When a surface Ir atom (bonded to 9 Ir, and to C of the adsorbate; 0.1 Å above the adsorbate-free surface's top heavy atom; one of 2 alike) beside intact adsorbed CpH on bare Ir(111) surface (surface coverage 0.98 nm⁻²) is calculated with r2SCAN ΔSCF on r2SCAN+rVV10 geometries (remark: its lab check passed, but had no case like this), the binding energy of the Ir 4f7/2 photoemission line (zero at the Fermi level, calibrated using one measured line) is 60.47 eV, the Ir 4f7/2 core-level shift with respect to the substrate line is -0.33 eV, the initial-state term of ΔEB(Ir 4f7/2) relative to the substrate line is -0.45 eV and the final-state term of ΔEB(Ir 4f7/2) relative to the substrate peak is 0.12 eV.